[HSE06] RhP3 (Im-3), neutral P-on-Rh antisite, 32-atom cell, Rh-rich (remark: doubtful: it includes the strain energy of another functional's geometry): formation energy E_f = 5.7 eV
[r2SCAN] Ag2Nb2Se5S (Amm2): atomic volume = 21 A^3/atom
[TM] hexagonal intermetallic ZrAuCu (P-6m2): density of states within about 0.4 eV of the Fermi energy = 0.623 states/eV per atom
[PBEsol] (010)-oriented orthorhombic Al2 As1 In3 P4 surface (Imm2), 8.1 Å thick film: E_vac − E_CBM = 4.2 eV